[HSE06 hybrid DFT] Al1 Na3 P2 (Ibam): net moment = 0.00 μB/atom